DFT results

Formula  Symmetry  Method  Formation energy [eV/atom]
Cs4Na3CeF12  No. 229  r²SCAN  -3.06